Calculated properties

At the PBE level, CaTi2O5 in Pmmn (at 10 GPa) shows a calculated E$_g$ of 2.58 eV. At the PBEsol level, LiAlH4 in I41/a (-1% uniaxial strain along [001]) shows a calculated E$_g$ of 3.51 eV. According to PBEsol, Hg$_2$Nb$_2$O$_7$ pyrochlore has a calculated E$_g$ of 0.56 eV. Experiment gives it a band gap of 1.8 eV (n-type electrode). According to optB88-vdW, titanium(IV) oxide in P4$_2$/nmc (on the lattice of ZrO2) has a calculated E$_g$ of 1.69 eV. Measurements on unstrained TiO2 (phase not stated) find a band gap of 3.2 eV.